Relaxed structures from a DFT study of the etch step (*O)3SiF + H2O(g) → (*O)2SiF(OH) + *OH (H2O breaking the Si-O back bond; once the site has reacted with 1 HF) on bare α-quartz SiO2(0001), closed by siloxane bridges

They can include metastable forms, forms that only their symmetry keeps from distorting, and reference structures, such as a clean host or a free molecule. Many lattices were held, and may come from another functional. Learned potentials proposed many of the starting structures, and made any amorphous part.

A slab (1 F, 17 H, 78 O and 35 Si atoms), relaxed in r2SCAN+rVV10 with the first 56 atoms held:
131
Lattice="12.8783 0 0 -6.4392 11.153 0 0 0 25" pbc="T T F"
O 4.898 0.035 6
H 0.004 0.703 6.009
O 0.299 1.628 6
H 8.283 2.296 6.009
O 8.578 3.222 6
H 3.683 3.89 6.009
O 3.978 4.815 6
H -0.916 5.483 6.009
O -0.621 6.408 6
H 7.363 7.076 6.009
O 7.658 8.001 6
H 2.764 8.669 6.009
O 3.058 9.595 6
H -1.836 10.263 6.009
H 6.634 0.006 6.192
H 2.035 1.599 6.192
H 10.314 3.192 6.192
H 5.714 4.786 6.192
H 1.115 6.379 6.192
H -3.484 7.972 6.192
H 4.794 9.565 6.192
O 7.541 0.274 6.441
O 2.942 1.867 6.441
O -1.658 3.46 6.441
O 6.621 5.054 6.441
O 2.022 6.647 6.441
O -2.578 8.24 6.441
O 5.701 9.833 6.441
Si 4.106 0.968 7.098
Si -0.493 2.562 7.098
Si 7.786 4.155 7.098
Si 3.186 5.748 7.098
Si -1.413 7.342 7.098
Si 6.866 8.935 7.098
Si 2.267 10.528 7.098
O 9.677 0.514 7.697
O 5.077 2.107 7.697
O 0.478 3.7 7.697
O 8.757 5.293 7.697
O 4.157 6.887 7.697
O -0.442 8.48 7.697
O -5.042 10.073 7.697
O -0.869 1.538 8.291
O 7.41 3.131 8.291
O 2.81 4.724 8.291
O -1.789 6.317 8.291
O 6.49 7.911 8.291
O 1.891 9.504 8.291
O -2.709 11.097 8.291
Si 10.744 0.739 8.89
Si 6.144 2.333 8.89
Si 1.545 3.926 8.89
Si -3.054 5.519 8.89
Si 5.224 7.113 8.89
Si 0.625 8.706 8.89
Si -3.974 10.299 8.89
O 10.123 4.045 9.431
O 1.087 7.275 9.447
O 6.54 0.88 9.461
O 1.892 2.467 9.49
O 5.653 5.676 9.485
O -3.554 8.852 9.456
O 4.718 10.446 9.473
O 10.145 1.587 10.138
O 5.513 3.158 10.116
O 1.057 4.802 10.139
O -3.625 6.362 10.137
O 4.62 7.948 10.127
O 0.035 9.537 10.139
O -4.566 11.124 10.138
Si 1.826 1.461 10.743
Si 10.411 3.091 10.697
Si 5.578 4.648 10.716
Si 1.01 6.29 10.708
Si -3.629 7.86 10.716
Si 4.633 9.443 10.725
Si 0.026 11.04 10.72
O -0.956 3.392 11.087
O -0.331 6.415 11.616
O 7.717 0.259 11.678
O 0.541 1.46 11.738
O 3.07 1.839 11.715
O 4.295 4.787 11.699
O 6.881 4.862 11.656
O 2.236 6.623 11.711
O 7.937 7.96 11.668
O -2.387 8.213 11.692
O 3.327 9.552 11.685
O 5.884 9.753 11.704
O -1.279 11.139 11.683
O 9.465 3.367 11.991
H -0.684 3.628 11.985
Si -0.368 6.166 13.22
Si 7.863 0.311 13.291
Si 0.496 1.331 13.347
Si 3.212 1.885 13.326
Si 4.263 4.593 13.315
Si 7.043 4.982 13.265
Si 2.354 6.675 13.325
Si 7.91 7.747 13.284
Si -2.248 8.243 13.307
Si 3.289 9.39 13.308
Si 6.026 9.794 13.319
Si -1.31 10.976 13.307
O -0.188 4.568 13.434
Si 9.086 2.987 13.508
O 8.033 6.185 13.641
O 8.973 1.391 13.695
O 4.242 3.04 13.734
O 3.363 7.844 13.744
O -1.238 9.42 13.726
O -5.794 10.925 13.745
O -1.711 6.804 13.817
O 1.928 10.036 13.846
O 3.775 0.476 13.869
O 6.41 0.59 13.935
O 7.65 3.62 13.851
O 5.598 5.247 13.936
O 2.938 5.286 13.898
O 0.883 6.905 13.946
O 6.545 8.365 13.855
O -0.881 1.874 13.954
O 1.751 2.135 13.988
O -3.702 8.492 13.956
O 4.579 10.111 13.958
H 0.151 4.306 14.309
O 10.136 3.5 14.632
Si 11.349 2.631 15.222
O -0.458 3.627 15.935
F 10.873 1.574 16.287
H 0.068 3.296 16.667
